compound	space group	functional	mean nearest-neighbour (NN) distance of iron for a coordination number of 8 [Å]
Fe5CoAl3Si3	Imm2	r²SCAN	2.398